Simulation summary

At the r²SCAN level, CrSiP2ON5 (Cm) shows a density of 4.28 g/cm³, an energy above competing phases of 45 meV/atom and a cohesive energy of 5.13 eV/atom. At the HSE level, orthorhombic Zn₂AlPN₄ (No. 31) shows a net magnetic moment of 0.00 μB/atom. According to r2SCAN+rVV10, a tetragonal Ba₃Sn₂O₅S₂(001) slab (No. 139) has a surface energy of 0.34 J/m2. At the r2SCAN+rVV10 level, NiGeS (Pbca) shows a volume of 14.8 Å³/atom. According to GGA-PBEsol, MgSi9C9 (P3m1) has a formation energy of -0.22 eV/atom. At the PBEsol with the coupling to phonons level, trigonal SrGaSn (No. 156) shows a Sommerfeld coefficient γ of 5.85 mJ/(mol K²). According to r²SCAN, tetragonal In₂PS (No. 123) has a volume of 21.2 Å³/atom. According to r2SCAN+U, CuMoO₄-III (remark: without scattering by spins) has a lattice thermal conductivity along a at 300 K by the Boltzmann equation in r2SCAN+U of 5.26 W/(m K), a lattice thermal conductivity along b at 300 K by the Boltzmann equation in r2SCAN+U of 6.75 W/(m K), a lattice thermal conductivity along c at 300 K by the Boltzmann equation in r2SCAN+U of 4.72 W/(m K), a lattice thermal conductivity in its best direction at 300 K by the Boltzmann equation in r2SCAN+U of 8.42 W/(m K) and a mean lattice thermal conductivity with one isotope of each element at 300 K by the Boltzmann equation in r2SCAN+U of 5.93 W/(m K). At the r2SCAN+rVV10 level, NaNiGa2 (Cmcm) shows a bulk modulus of 30 GPa. At the Boltzmann equation in PET-MAD, on a structure that the potential relaxed and DFT didn't level, tetragonal Cs₂PtSe₁₆ (No. 117) (temperature: 300) shows a mean width of the phonons, as a share of their frequency, at 300 K by the Boltzmann equation in a learned potential of 9.09 %. According to r²SCAN, the (110) surface of Sc3CdN (Pm-3m) has a work function of 2.69 eV. According to r²SCAN, MnP-type NiGe has a calculated band gap of 0.00 eV. At the r2SCAN+rVV10 level, cubic RhSbSe (No. 198) shows a shear modulus of 77 GPa and a Young's modulus of 193 GPa. According to r2SCANh, monoclinic Mg₂Ti₃O₈ (No. 12) has a volume of 10.9 Å³/atom. According to r2SCAN+rVV10, the (211) surface of Sc2GaAl (Fm-3m) has a work function of 3.53 eV. At the r²SCAN level, tetragonal Fe₅Al₂Si₆ (No. 82) shows a formation energy of -0.17 eV/atom. At the HSE level, triclinic Ga₂SnGeO₇ (No. 2) shows a calculated band gap of 3.83 eV. At the HSE level, monoclinic Al₂Ti₂SiO₉ (No. 15) (temperature: 300) shows a lattice thermal conductivity in its best direction at 300 K by the Boltzmann equation in HSE06 of 4.10 W/(m K), a mean lattice thermal conductivity with one isotope of each element at 300 K by the Boltzmann equation in HSE06 of 3.51 W/(m K), a share of the heat-carrying phonons' scattering that is by four-phonon collisions at 300 K by the Boltzmann equation in HSE06 of 18.8 %, a free path beyond which half of the heat is carried at 300 K by the Boltzmann equation in HSE06 of 8.8 nm, a lattice thermal conductivity along a at 300 K by the Boltzmann equation in HSE06 of 2.91 W/(m K) and a lattice thermal conductivity along b at 300 K by the Boltzmann equation in HSE06 of 4.10 W/(m K). According to r2SCAN+rVV10, an orthorhombic WMoO₂S₂(100) slab (No. 26) has a surface energy of 1.47 J/m2. At the r²SCAN level, Rb6K6WO6 (R-3) shows a bulk modulus of 4 GPa. At the Boltzmann equation in r2SCAN level, cubic BeTe (No. 216) (temperature: 300) shows a mean lattice thermal conductivity at 300 K by the Boltzmann equation in r2SCAN of 77.35 W/(m K), a lattice thermal conductivity in r2SCAN at 300 K in the worst direction of 77.3 W/(m K), a ratio of the best direction's lattice thermal conductivity to the worst's at 300 K by the Boltzmann equation in r2SCAN of 1.00, a mean width of the phonons, as a share of their frequency, at 300 K by the Boltzmann equation in r2SCAN of 0.23 % and a share of the lattice thermal conductivity that is tunnelling between modes at 300 K by the Boltzmann equation in r2SCAN of 0.23 %. At the r2SCAN+rVV10 level, orthorhombic ordered InAs₀.₂P₀.₈ (No. 36) shows a density of 4.94 g/cm³, an energy above competing phases of 7 meV/atom and a cohesive energy of 3.40 eV/atom. At the r²SCAN level, TiMnB4 (P6/mmm) shows a largest atomic moment of 2.82 μB, a magnetisation of 0.00 T, a size of the spin polarisation at Fermi level of 0.00 % and a lead of parallel spins over the best other order of -13 meV per magnetic atom. According to r²SCAN, a monoclinic Hf₂TiNb₃O₉N₃(301) slab (No. 4) has a surface energy of 1.31 J/m2.